First-principles data

parallel-plate capacitor of wurtzite-type Al$_{0.67}$Sc$_{0.33}$N(0001) with both Mo(110) plates grounded, 8 cation planes thick, ordered alloy with zigzag chains of the rarer cation, bcc Mo strained to fit the film, abrupt single-domain model, with W in place of the metal of the electrode's first plane at its top interface, polarized toward the top interface, planes counted from the interface that the polarization points away from / r2SCAN+rVV10 (remark: not checked against measurements) / mean cation Bader charge q$_{Bader}$ in cation plane 7 2.22 e / mean cation Bader charge q$_{Bader}$ in cation plane 8 2.09 e